Within MACE-MPA-0 (machine-learned potential), NbPt7 in Fm-3m is found to have a ΔHf of -0.29 eV atom⁻¹.